Relaxed structures from a DFT study of the aqueous cleavage of the Zr-O bond of Zr(OH)3-OZr(OH)3 (a cluster model of ZrO2) by H3PO4; 1 further explicit water

They can include metastable forms and fragments. Learned potentials proposed many of the starting structures.

The reactants' complex (11 H, 12 O, 1 P and 2 Zr atoms, singlet), relaxed in B3LYP-D4 in a continuum of water:
26
pbc="F F F"
O -0.393 1.991 -1.586
Zr -0.118 0.128 -2.286
O -1.592 -0.972 -1.419
O -0.05 0.007 -4.249
O 1.481 -0.556 -1.394
Zr 1.94 -1.065 0.453
O 3.667 -0.155 0.715
O 2.49 -2.973 0.495
O -0.209 -1.678 0.812
O -1.281 0.25 2.219
P -2.213 1.25 1.54
O -2.99 0.507 0.357
O -1.334 2.382 0.838
O -3.218 1.907 2.424
O 1.272 0.209 2.143
H -0.564 2.774 -2.13
H -2.185 -1.565 -1.905
H 0.622 -0.356 -4.844
H 4.158 0.422 1.315
H 3.336 -3.309 0.824
H -0.734 -1.669 -0.03
H -0.726 -1.051 1.4
H -2.445 -0.047 -0.27
H -0.963 2.184 -0.077
H 1.771 1.001 2.395
H 0.278 0.385 2.257

The products' complex (11 H, 12 O, 1 P and 2 Zr atoms, singlet), relaxed in B3LYP-D4 in a continuum of water:
26
pbc="F F F"
O -3.423 -0.559 0.806
Zr -1.579 -0.535 1.419
O -1.796 -0.822 3.382
O -0.974 -2.2 0.352
O -1.133 1.387 0.85
Zr 1.013 0.17 -1.996
O -0.922 0.198 -2.323
O 0.976 -1.861 -1.196
O 1.921 -0.137 -3.707
O 1.35 2.245 -1.653
P 2.047 2.151 -0.251
O 1.058 2.7 0.85
O 3.363 2.824 -0.124
O 2.054 0.574 -0.138
O 0.666 -0.457 1.872
H -4.289 -0.596 0.387
H -2.626 -1.103 3.794
H -1.655 -2.75 -0.064
H -1.58 0.399 -1.638
H 1.782 -2.215 -0.787
H -1.807 1.891 0.37
H 1.255 -0.102 1.147
H 0.161 2.196 0.875
H 0.18 -2.055 -0.545
H 1.084 -1.267 2.204
H 2.872 -0.079 -3.887

An intermediate (11 H, 12 O, 1 P and 2 Zr atoms, singlet), relaxed in B3LYP-D4 in a continuum of water:
26
pbc="F F F"
O 0.829 -1.848 2.099
Zr 1.818 -0.319 0.805
O 1.754 -1.736 -0.656
O 3.514 -0.122 1.795
O 0.252 0.758 1.278
Zr -1.647 0.498 0.809
O -1.694 -1.343 1.717
O -3.013 1.457 1.892
O -1.357 2.505 -0.337
O 0.053 -1.265 -2.607
P -0.912 -0.002 -2.448
O -0.049 1.258 -2.266
O -1.832 0.015 -3.627
O -1.697 -0.235 -1.101
O 2.097 1.076 -0.883
H -0.185 -1.781 2.029
H 1.726 -2.677 -0.428
H 3.705 0.49 2.522
H -2.357 -1.631 2.36
H -3.881 1.807 1.645
H -2.156 2.962 -0.645
H 2.847 0.923 -1.48
H 0.698 -1.426 -1.849
H 1.253 1.168 -1.472
H 1.07 -2.783 2.004
H -0.839 2.249 -1.155

An intermediate (11 H, 12 O, 1 P and 2 Zr atoms, singlet), relaxed in B3LYP-D4 in a continuum of water:
26
pbc="F F F"
O -2.022 0.56 -1.157
Zr -2.25 -0.908 0.563
O -2.467 -2.575 1.603
O -3.999 -0.02 0.938
O -0.802 0.005 1.476
Zr 0.942 0.894 1.084
O 0.39 2.82 1.089
O 1.831 0.587 2.851
O 3.028 1.79 0.366
O 1.81 -0.775 -0.045
P 1.349 -0.402 -1.477
O 2.638 -0.089 -2.376
O 0.586 -1.455 -2.221
O 0.582 0.92 -1.204
O -1.648 -2.206 -1.147
H -2.412 0.355 -2.021
H -2.747 -3.495 1.519
H -4.764 -0.472 1.323
H 0.365 3.441 0.349
H 2.711 0.846 3.158
H 3.817 1.241 0.501
H -0.781 -1.937 -1.609
H 3.226 0.585 -1.993
H -1.588 -3.157 -0.962
H -1.054 0.776 -1.309
H 3.257 2.672 0.701

An intermediate (11 H, 12 O, 1 P and 2 Zr atoms, singlet), relaxed in B3LYP-D4 in a continuum of water:
26
pbc="F F F"
O -1.155 0.788 -1.163
Zr -1.71 -0.431 0.684
O -1.991 -1.989 1.905
O -3.186 0.746 1.312
O -0.14 0.472 1.502
Zr 1.651 1.242 1.267
O 1.556 3.24 1.232
O 2.63 0.922 2.963
O -3.313 -1.152 -0.847
O 2.836 -0.272 0.22
P 2.322 -0.046 -1.228
O 3.554 0.305 -2.185
O 1.619 -1.204 -1.864
O 1.449 1.224 -1.011
O -0.562 -1.949 -0.581
H -1.432 0.472 -2.037
H -1.497 -2.818 1.962
H -4.144 0.748 1.187
H 1.311 3.825 0.5
H 3.406 0.467 3.312
H -4 -0.53 -1.136
H 0.262 -1.676 -1.091
H 4.105 1.045 -1.876
H -0.368 -2.804 -0.167
H -0.18 1.001 -1.219
H -3.023 -1.629 -1.642

An intermediate (11 H, 12 O, 1 P and 2 Zr atoms, singlet), relaxed in B3LYP-D4 in a continuum of water:
26
pbc="F F F"
O -1.348 1.017 1.936
Zr -1.118 2.048 -0.043
O -0.895 3.955 0.36
O -3.059 1.755 -0.193
O 0.848 1.188 0.258
Zr 1.351 -0.857 0.478
O 1.648 -3.108 0.818
O 3.29 -0.661 0.766
O 0.402 -0.847 2.296
O 1.619 -1.257 -1.644
P 0.14 -1.654 -1.974
O -0.485 -0.567 -2.946
O -0.045 -2.994 -2.599
O -0.476 -1.466 -0.546
O -0.713 1.856 -2.042
H -2.242 0.739 2.19
H -1.581 4.624 0.496
H -3.698 1.038 -0.08
H 0.865 -3.672 0.933
H 4.139 -0.841 0.34
H -0.71 0.264 2.184
H -1.315 2.293 -2.664
H 1.574 1.785 0.011
H -0.542 0.379 -2.576
H 2.294 -3.392 1.486
H 0.057 -1.628 2.754

An intermediate (11 H, 12 O, 1 P and 2 Zr atoms, singlet), relaxed in B3LYP-D4 in a continuum of water:
26
pbc="F F F"
O -0.351 -1.075 -1.464
Zr -1.497 0.51 -0.876
O -1.363 1.696 -2.452
O -2.339 2.322 0.322
O 0.33 1.304 0.103
Zr 2.132 0.275 0.45
O 3.014 0.658 -1.267
O -3.334 -0.199 -1.106
O 3.209 1.161 1.831
O 2.61 -1.805 0.183
P 1.482 -2.44 1.066
O 0.373 -3.031 0.094
O 1.899 -3.489 2.031
O 0.907 -1.108 1.671
O -1.588 -0.418 1.224
H 0.332 -0.971 -2.144
H -0.766 2.395 -2.75
H -4.054 -0.528 -0.553
H 3.207 0.218 -2.105
H -2.556 2.17 1.257
H 0.246 2.197 0.476
H -2.206 -1.155 1.35
H 0.039 -2.322 -0.555
H -3.109 2.771 -0.063
H -0.683 -0.742 1.505
H 4.066 1.609 1.77

An intermediate (11 H, 12 O, 1 P and 2 Zr atoms, singlet), relaxed in B3LYP-D4 in a continuum of water:
26
pbc="F F F"
O -1.012 2.262 -1.65
Zr -0.277 0.39 -2.063
O -1.989 -0.451 -1.303
O -0.035 0.487 -4.04
O 1.188 0.546 -0.748
Zr 1.425 -0.242 1.037
O 3.191 0.464 1.618
O 1.459 -2.127 0.272
O 1.278 -1.398 3.072
O -0.236 0.64 1.866
P -1.595 1.376 1.781
O -2.613 0.417 1.046
O -1.4 2.649 0.865
O -2.136 1.781 3.105
O 0.472 -1.793 -2.147
H -1.708 2.684 -2.175
H -2.104 -1.412 -1.356
H 0.789 0.502 -4.546
H 3.743 1.077 1.11
H 1.403 -2.936 0.802
H 2 -1.989 3.342
H 1.027 -0.896 3.865
H -2.349 0.065 0.122
H -1.244 2.493 -0.137
H -0.098 -2.5 -2.487
H 0.823 -2.09 -1.253

An intermediate (11 H, 12 O, 1 P and 2 Zr atoms, singlet), relaxed in B3LYP-D4 in a continuum of water:
26
pbc="F F F"
O 2.266 -2.26 -2.968
Zr 0.945 -1.59 -1.658
O 1.418 -1.963 0.29
O 1.622 0.615 1.237
O 0.74 0.341 -1.568
Zr 0.107 1.755 -0.271
O -0.356 2.813 1.799
O 1.528 3.14 -0.424
O -1.29 2.704 -1.329
O -2.585 -1.674 0.02
P -1.933 -0.859 1.218
O -2.962 -0.634 2.266
O -0.775 -1.776 1.814
O -1.283 0.399 0.628
O -0.92 -2.316 -1.912
H 2.855 -1.774 -3.564
H 2.038 -2.65 0.579
H 1.651 -0.349 1.015
H -1.206 2.605 2.221
H 2.281 3.496 0.064
H -2.19 2.443 -1.571
H -1.961 -1.922 -0.735
H -0.257 3.778 1.845
H 1.378 0.666 2.174
H -1.152 -3.111 -2.414
H 0.042 -1.877 1.242

An intermediate (11 H, 12 O, 1 P and 2 Zr atoms, singlet), relaxed in B3LYP-D4 in a continuum of water:
26
pbc="F F F"
O -3.011 2.476 -0.303
Zr -1.469 1.305 0.039
O -2.58 -0.535 -0.685
O -1.545 0.522 1.901
O -0.094 0.544 -1.326
Zr 1.066 -1.371 -1.16
O 2.045 -3.058 -1.071
O -0.777 -2.194 -1.487
O 2.011 -0.605 -2.754
O 3.251 -0.302 2.538
P 1.986 0.141 1.902
O 0.819 0.191 2.972
O 2.157 1.604 1.327
O 1.477 -0.762 0.758
O -0.063 2.687 0.576
H -3.246 2.965 -1.106
H -3.293 -0.926 -0.156
H -2.16 -0.198 2.107
H 2.524 -3.892 -1.102
H -1.968 -1.285 -0.993
H 0.138 1.096 -2.089
H 1.293 2.058 1.022
H -0.112 0.304 2.586
H -0.907 -3.152 -1.425
H -0.282 3.472 1.101
H 2.741 -1.085 -3.173

An intermediate (11 H, 12 O, 1 P and 2 Zr atoms, singlet), relaxed in B3LYP-D4 in a continuum of water:
26
pbc="F F F"
O -0.279 1.97 -1.845
Zr -0.264 0.074 -2.519
O -1.804 -0.838 -1.537
O -0.201 -0.197 -4.479
O 1.223 -0.604 -1.473
Zr 1.592 -0.696 0.493
O 2.888 0.764 0.744
O 2.732 -2.302 0.605
O -0.427 -1.805 0.617
O -1.429 0.028 2.441
P -1.54 1.204 1.493
O -2.615 0.913 0.352
O -0.116 1.192 0.69
O -1.821 2.55 2.062
O 1.088 -0.64 2.733
H -0.717 2.75 -2.215
H -2.514 -1.339 -1.966
H 0.428 -0.68 -5.034
H 2.898 1.695 1
H 3.577 -2.453 1.053
H -0.975 -1.638 -0.196
H -0.984 -1.453 1.351
H -2.368 0.205 -0.31
H -0.15 1.69 -0.18
H 1.641 -0.043 3.263
H 0.136 -0.348 2.858

The products' complex (11 H, 12 O, 1 P and 2 Zr atoms, singlet), relaxed in B3LYP-D4 in a continuum of water:
26
pbc="F F F"
O -3.292 -0.607 0.657
Zr -1.518 -0.467 1.422
O -1.834 -0.685 3.356
O -0.918 -2.243 0.284
O -1.146 1.472 0.979
Zr 1.053 0.03 -1.949
O 2.125 -0.14 -3.602
O 1.094 -1.896 -1.199
O -0.887 0.094 -2.282
O 1.337 2.149 -1.579
P 2.1 2.061 -0.22
O 1.168 2.619 0.933
O 3.417 2.745 -0.147
O 2.137 0.488 -0.095
O 0.706 -0.605 1.819
H -4.037 -0.795 0.076
H -2.664 -0.943 3.784
H -1.611 -2.658 -0.253
H 1.777 -0.268 -4.497
H 1.893 -2.243 -0.775
H -1.803 2.002 0.504
H 1.006 -0.278 2.682
H 0.248 2.187 0.964
H -0.071 -2.156 -0.318
H 1.316 -0.207 1.127
H -1.596 0.342 -1.671
